| Compound | Case | Method | Remark | Result |
|---|---|---|---|---|
| melt-quenched amorphous InGaZnO4 (quench rate 3 K/ps) | In atom (bonded to 6 O; 3.43 Å from the defect) at an O vacancy (charge +2; the missing O was bonded to 1 In, 1 Ga and 2 Zn; nearest metals Zn at 2.1 Å, Zn at 2.2 Å, Ga at 2.2 Å, In at 2.3 Å and Ga at 2.9 Å) | DFT (r2SCAN) | not checked against measurements; a learned potential made the glass; without the cell's charged background, about 0.2 eV higher per unit of positive charge; with the core hole its sign may differ | initial-state In 1s core-level binding energy shift relative to the In average in the defect-free film -0.09 eV; initial-state indium 1s core-electron binding energy minus that of the same atom without the defect -0.12 eV |
| a-InGaZnO (In:Ga:Zn = 4:1:1) | In atom (bonded to 5 O and 1 H; to 5 O without the defect; 2.23 Å from the defect) at an O vacancy holding two H (charge 0; as two H on metals; the missing O was bonded to 4 In; nearest metals In at 2.2 Å, In at 2.2 Å, In at 2.2 Å, In at 2.3 Å and In at 3.7 Å) | DFT (r2SCAN) | not checked against measurements; a learned potential made the glass; includes a lasting rearrangement of the glass; with the core hole its sign may differ | initial-state In 1s core-level binding energy shift relative to the In average in the defect-free film -0.28 eV; initial-state indium 1s core-electron binding energy minus that of the same atom without the defect -0.14 eV |
| amorphous In-Ga mixed oxide with a molar In-to-Ga ratio of 3:1 | In atom (bonded to 5 O; 3.42 Å from the defect) at an O vacancy holding one H (charge +1; as H on metal; the missing O was bonded to 4 In; nearest metals In at 2.0 Å, In at 2.4 Å, In at 2.5 Å, In at 2.6 Å and In at 3.2 Å) | DFT (r2SCAN) | not checked against measurements; a learned potential made the glass; without the cell's charged background, about 0.2 eV higher per unit of positive charge; with the core hole its sign may differ | initial-state In 1s core-level binding energy shift relative to the In average in the defect-free film 0.21 eV; initial-state indium 1s core-electron binding energy minus that of the same atom without the defect 0.03 eV |
| In2O3 (amorphous) | In atom (bonded to 5 O and 1 H; to 6 O without the defect; 1.91 Å from the defect) at an O vacancy holding one H (charge +1; as H on metal; the missing O was bonded to 3 In; nearest metals In at 1.9 Å, In at 2.0 Å, In at 2.9 Å, In at 3.6 Å and In at 3.7 Å) | DFT (r2SCAN) | not checked against measurements; a learned potential made the glass; without the cell's charged background, about 0.2 eV higher per unit of positive charge; with the core hole its sign may differ | initial-state In 1s core-level binding energy shift relative to the In average in the defect-free film 0.58 eV; initial-state indium 1s core-electron binding energy minus that of the same atom without the defect 0.57 eV |
| a-InGaZnO (In:Ga:Zn = 1:3:6) | In atom (neighbours O at 2.08, 2.20, 2.21, 2.26, 2.27 and 2.27 Å; nearest metal Ga at 3.07 Å), defect-free, melt-quenched sample 2 | DFT (r2SCAN) | not checked against measurements; a learned potential made the glass | initial-state In 1s core-level binding energy shift relative to the In average in the defect-free film -0.09 eV |
| amorphous In-Ga mixed oxide with a molar In-to-Ga ratio of 1:2 | In atom (with a share of the trapped electrons; neighbours O at 2.14, 2.18, 2.19, 2.22 and 2.38 Å; nearest metal Ga at 2.68 Å; 1.9 Å from the defect) at an O vacancy (charge 0; the missing O was bonded to 2 In and 2 Ga; nearest metals Ga at 1.5 Å, In at 1.9 Å, In at 2.3 Å, Ga at 2.5 Å and Ga at 3.4 Å) | DFT (r2SCAN) | not checked against measurements; a learned potential made the glass; with the core hole its sign may differ | initial-state In 1s core-level binding energy shift relative to the In average in the defect-free film -0.26 eV; initial-state indium 1s core-electron binding energy minus that of the same atom without the defect 0.33 eV |
| a-InGaZnO (In:Ga:Zn = 5:1:6) | In atom (bonded to 6 O; 3.92 Å from the defect) at an O vacancy (charge 0; the missing O was bonded to 1 In and 3 Zn; nearest metals In at 1.5 Å, Zn at 1.5 Å, Zn at 2.4 Å, Zn at 2.9 Å and In at 3.5 Å) | DFT (r2SCAN) | not checked against measurements; a learned potential made the glass; it may ionize in a larger cell; with the core hole its sign may differ | initial-state In 1s core-level binding energy shift relative to the In average in the defect-free film -0.51 eV; initial-state indium 1s core-electron binding energy minus that of the same atom without the defect -0.03 eV |
| amorphous In-Zn mixed oxide with a molar In-to-Zn ratio of 1:3 | In atom (bonded to 5 O; 2.89 Å from the defect) at interstitial H (charge -1; as a hydroxyl; nearest metals Zn at 2.4 Å, Zn at 2.5 Å, Zn at 2.6 Å, Zn at 2.6 Å and Zn at 2.7 Å) | DFT (r2SCAN) | not checked against measurements; a learned potential made the glass; it may ionize in a larger cell; metals trap two of the electrons, and in HSE06 such forms are almost never as stable as charge +1; without the cell's charged background, about 0.2 eV higher per unit of positive charge; with the core hole its sign may differ | initial-state In 1s core-level binding energy shift relative to the In average in the defect-free film 0.33 eV; initial-state indium 1s core-electron binding energy minus that of the same atom without the defect -0.10 eV |
| a-InGaZnO (In:Ga:Zn = 3:2:1) | In atom (bonded to 5 O; 3.96 Å from the defect) at an O vacancy holding one H (charge -1; as H on metal; the missing O was bonded to 2 In, 1 Ga and 1 Zn; nearest metals Ga at 2.1 Å, In at 2.1 Å, Zn at 2.4 Å, In at 2.5 Å and In at 3.6 Å) | DFT (r2SCAN) | not checked against measurements; a learned potential made the glass; metals trap two of the electrons, and in HSE06 such forms are almost never as stable as charge +1; includes a lasting rearrangement of the glass; without the cell's charged background, about 0.2 eV higher per unit of positive charge; with the core hole its sign may differ | initial-state In 1s core-level binding energy shift relative to the In average in the defect-free film 0.27 eV; initial-state indium 1s core-electron binding energy minus that of the same atom without the defect 0.10 eV |
| amorphous In-Zn mixed oxide with a molar In-to-Zn ratio of 5:1 | In atom (with a share of the trapped electrons; neighbours O at 2.09, 2.10 and 2.13 Å; nearest metal Zn at 2.59 Å; 1.66 Å from the defect) at an O vacancy (charge 0; the missing O was bonded to 1 In and 2 Zn; nearest metals In at 1.7 Å, Zn at 1.7 Å, Zn at 2.6 Å, In at 3.5 Å and In at 3.6 Å) | DFT (r2SCAN) | not checked against measurements; a learned potential made the glass; with the core hole its sign may differ | initial-state In 1s core-level binding energy shift relative to the In average in the defect-free film -0.15 eV; initial-state indium 1s core-electron binding energy minus that of the same atom without the defect 0.37 eV |
| a-InGaZnO (In:Ga:Zn = 1:4:1) | In atom (bonded to 6 O; to 5 O without the defect; 2.92 Å from the defect) at interstitial H (charge -1; as a hydroxyl; nearest metals Ga at 2.4 Å, Ga at 2.5 Å, In at 2.6 Å, Ga at 2.7 Å and In at 2.9 Å) | DFT (r2SCAN) | not checked against measurements; a learned potential made the glass; metals trap two of the electrons, and in HSE06 such forms are almost never as stable as charge +1; includes a lasting rearrangement of the glass; without the cell's charged background, about 0.2 eV higher per unit of positive charge; with the core hole its sign may differ | initial-state In 1s core-level binding energy shift relative to the In average in the defect-free film -0.19 eV; initial-state indium 1s core-electron binding energy minus that of the same atom without the defect 0.07 eV |
| a-InGaZnO (In:Ga:Zn = 2:1:3) | In atom (bonded to 5 O and 1 H; to 6 O without the defect; 1.95 Å from the defect) at an O vacancy holding one H (charge +1; as H on metal; the missing O was bonded to 2 In and 1 Zn; nearest metals Zn at 1.8 Å, In at 2.0 Å, In at 2.3 Å, In at 3.3 Å and Zn at 3.5 Å) | DFT (r2SCAN) | not checked against measurements; a learned potential made the glass; without the cell's charged background, about 0.2 eV higher per unit of positive charge; with the core hole its sign may differ | initial-state In 1s core-level binding energy shift relative to the In average in the defect-free film 0.36 eV; initial-state indium 1s core-electron binding energy minus that of the same atom without the defect 0.50 eV |